compound & symmetry & system & theory & maximum local magnetic moment at a rigid opening of 2.2 Å [μ_B] & largest magnetic moment on any atom after complete rigid separation [μ_B] \\
\hline
copper (Cu) & Fm-3m & cleavage along a (100) plane doped with Mn at Cu sites, Mn coverage 3.92 atoms nm⁻² or 1 per 4 primitive 1×1 cells, no net cell charge, cleavage through a 1.79 Å interlayer gap & DFT-r2SCAN & 4.07 & 4.07 \\